[r²SCAN] CdZnZr4O [P-1]: average Cd nearest-neighbor distance = 2.607 Å